crystal	space group	system	functional	remark	result
HfO2-on-germanium system with (001) substrate orientation	-	added Cl atom (bonded to 1 Ge at 2.22 Å and 1 Hf at 3.03 Å with an angle of 125°; 1.2 Å into the amorphous HfO2 from the interface) at a Ge dangling bond (backed by three Ge) with added Cl (charge 0; 0.2 Å into the amorphous HfO2 from the interface) in a stack	HSE06	one small model of the interface; includes a wider rearrangement of the stack	IAO partial charge on Cl in the ground state -0.22 e
reaction Hf(HCl)Cp(NH)Cl2* → HfCp(NH)Cl2* + HCl* on Hf/N-terminated HfN(100)	-	-	rev-vdW-DF2	this method missed its lab check; an adsorbate's ring lies on the surface, and has nearly left its metal; the barrier may be far too high, as the path may not begin at the reactant's lowest pose; only an estimate, as no saddle converged; a reactant or product has no intact minimum	forward activation barrier from the adsorbed reactant 0.52 eV
the reaction Si2H6* → SiH3SiH2* + H* on Si-terminated MnP-type RhSi(011) (axes b < a < c)	-	-	optB88-vdW//rev-vdW-DF2	the same calculation in rev-vdW-DF2 missed its lab check; further bonds break past the saddle	forward activation barrier from the adsorbed reactant 0.12 eV; transition-state energy referenced to the vapor-phase reactant -0.62 eV
amorphous mixed oxide of indium, gallium and zinc in the atomic proportions 1:3:2	-	Ga atom (bonded to 4 O; 3.61 Å from the defect) at an O vacancy (charge 0; the missing O was bonded to 1 In, 1 Ga and 2 Zn; nearest metals In at 1.5 Å, Zn at 1.8 Å, Ga at 2.0 Å, Zn at 2.5 Å and Ga at 3.6 Å)	HSE06 on r2SCAN geometries	such values missed their lab check; a learned potential made the glass	NQCC C_Q for Ga-71 -15.8 MHz
amorphous mixed oxide of indium, gallium and zinc in the atomic proportions 1:4:1	-	Ga atom (bonded to 4 O; 2.48 Å from the defect) at an O vacancy holding one H (charge +1; as H on metal; the missing O was bonded to 3 Ga; nearest metals Ga at 1.8 Å, Ga at 2.0 Å, Ga at 2.5 Å, Ga at 3.4 Å and In at 3.6 Å)	r2SCAN	not checked against measurements; a learned potential made the glass; without the cell's charged background, about 0.2 eV higher per unit of positive charge; with the core hole its sign may differ	ΔEB(Ga 1s, initial state) with respect to the pristine-film Ga average 0.17 eV; initial-state contribution to the Ga 1s binding energy shift, referenced to the same atom with no defect present 0.32 eV
single Al adatom on Si(100)-(2×1), with one OH and one H on each dimer, and every OH on the same side of the row	-	-	r2SCAN+rVV10	this method missed its lab check on metal adatoms	adsorption energy from the free atom, in one structure with a surface group's bond to H opened -3.409 eV
ZrSiO4	I41/amd	F on O's site next to a vacancy of O, charge 0, spin 1/2, about Cs symmetry, nucleus: O with 1 Si at 1.63 Å and 2 Zr at 2.14 to 2.26 Å, 3.05 Å from the atom with the most spin, mean of 2 alike	PBEsol on HSE06 geometries	this charge is never the stable one; the sign means little, as η is near 1	CQ(¹⁷O) -2.47 MHz
H_i in amorphous SnO2	-	-	DD-PBE0	a learned potential made the glass; the activation energy is too high, to judge by measurements on In-Ga-Zn oxides	standard deviation over samples of the long-range migration barrier from the deepest site, charge +1 0.19 eV
oxygen interstitial close to the amorphous Al2O3/amorphous In3GaZn2O8 interface	-	in amorphous Al2O3, 5.0 Å away from interface 2, relaxed coordination 2 × Al + 1 × O in charge state 0 and 3 × Al in charge state -2	HSE06	one site in one model; a metastable level; its depth differs with its charge; this method missed its lab check	ε(-1/-2) − E_VBM, a-Al2O3 1.20 eV; energy from the -1/-2 transition level up to the amorphous Al2O3 CBM 4.24 eV
bare Co(0001) surface	-	ordered monolayer of the carboxylic acid C8H8O2 (R-COOH → RCOO* + ½ H2, R = benzyl), 3.81 molecules per square nanometre, with 2 in the computational cell	optB88-vdW on rev-vdW-DF2 geometries	this kind of calculation missed its lab check; such changes were mostly too negative; noisy by about 0.05 eV	work-function modification Δϕ due to the coating -1.15 eV
Ga7AlAs8	F-43m	Zr on Ga's site, an ordered alloy, on the 24g site with 4 As neighbours at a mean 2.46 Å	DD-RSH-CAM	this method missed its lab check	highest stable charge state 1 e; lowest value of q among the stable charge states 0.00 e
bixbyite indium sesquioxide	Ia-3, No. 206	point defect Ir_In, charge +3, spin 3/2, on the In site with 6 O at a mean 2.18 Å, about S6 symmetry, nucleus: O with 4 In at 2.09 to 2.29 Å, 4.02 Å from the atom with the most spin, mean of 6 alike	PBEsol on HSE06 geometries	-	isotropic part of the ¹⁷O hyperfine tensor -2.75 MHz; anisotropic ¹⁷O hyperfine coupling constant b (A∥ = a + 2b) -1.44 MHz; CQ(¹⁷O) -1.78 MHz; ∫(ρ↑ − ρ↓) dV over the atom's Voronoi cell 0.052 electrons
amorphous Ga-Zn oxide (Ga:Zn = 1:2)	-	O atom (bonded to 3 Ga; 3.73 Å from the defect) at interstitial H (charge +1; as a hydroxyl; nearest metals Ga at 2.5 Å, Zn at 2.5 Å, Zn at 2.8 Å, Ga at 3.0 Å and Zn at 3.3 Å)	r2SCAN	not checked against measurements; a learned potential made the glass; includes a lasting rearrangement of the glass; without the cell's charged background, about 0.2 eV higher per unit of positive charge; with the core hole its sign may differ	ΔEB(O 1s, initial state) with respect to the pristine-film O average 0.70 eV; initial-state contribution to the O 1s binding energy shift, referenced to the same atom with no defect present -0.10 eV
the first transition state in the aqueous cleavage of the W-O bond of WO2(OH)-OWO2OH (a cluster model of WO3) by F⁻	-	no further explicit waters, etchant at 1 mol/L, a path on which the metal first binds the new group; at this point: W-F forms and H transfer	B3LYP-D4/C-PCM	-	W(central)–O(leaving) bond length 1.910 Å; absolute value of the imaginary frequency 261 cm^-1; W-F distance (forming bond) 2.453 Å; bond angle between the attacking and departing groups 80 deg
ruthenium oxide	P4_2/mnm, No. 136	one B atom captured by the O monovacancy, B–O coordination 4, incl. vacancy creation, chemical potentials from α-rhombohedral B and elemental O	PBEsol on rescaled r2SCAN geometries	not checked against measurements; run without spin, though r2SCAN would give the crystal moments	heat of solution without zero-point correction 2.21 eV
ordered Hf0.5Zr0.5O2	Pc, No. 7	nearest-neighbor C_O–Sc_Hf pair, polar orthorhombic phase, Hf and Zr in alternate (001) planes, charge +2, spin 1/2, on the O site with 1 Hf and 2 Zr at a mean 2.11 Å, about C1 symmetry, nucleus: Zr with 7 O at 2.09 to 2.26 Å, 3.21 Å from the atom with the most spin	r2SCAN on HSE06 geometries	-	∫(ρ↑ − ρ↓) dV over the atom's Voronoi cell 0.010 electrons